HfZr₃Cu₂ [No. 123]
functional: r2SCAN meta-GGA
g(EF): 0.83 per eV per atom

La₆IrSe₃S₂ [No. 12]
functional: r²SCAN+rVV10
Re(ε) at 633 nm: 0.80
imaginary permittivity ε″ at 633 nm: 3.0